First-principles data

[PBEsol, with HSE06's band energies] boron antimonide (space group F-43m, no. 216), carriers: electrons: μ_n from full matrix elements, maximum over axes = 450 cm2/V·s, weighted electron mobility μ(m*_DOS/m_e)^(3/2) = 870 cm2/V·s, electron momentum relaxation time = 85 fs, magnitude of the Seebeck coefficient at an electron concentration of 10¹⁸ cm⁻³ in that model = 470 μV K⁻¹, share of electron resistivity from LA and TA phonon scattering (nearest 5%) = 90 %, m*_DOS (electrons, HSE06 bands) = 1.55 m₀